Simulation summary

* MgCuAs (P6_3/mmc, #194): DFT-PBEsol elastic constant C33 86.47 GPa, elastic constant C44 11.24 GPa, Poisson's ratio (Hill average) 0.368, longitudinal speed of sound in a polycrystal 4.494 km/s, transverse speed of sound in a polycrystal 2.053 km/s, elastic Debye temperature 269.0 K
* NbZrS3Te (P3m1, #156): r2SCAN+D3(BJ) elastic constant C33 44.31 GPa, elastic constant C44 12.53 GPa, Poisson's ratio (Hill average) 0.218
* Nb6Ga2C (P4/mmm, #123): DFT-PBEsol elastic constant C33 280.9 GPa, elastic constant C44 92.04 GPa, Poisson's ratio (Hill average) 0.367, longitudinal speed of sound in a polycrystal 5.654 km/s, transverse speed of sound in a polycrystal 2.594 km/s, elastic Debye temperature 346.7 K
* Sr4ZnAu (P4/mmm, #123): DFT-PBEsol elastic constant C33 43.74 GPa, elastic constant C44 0.54 GPa, Poisson's ratio (Hill average) 0.413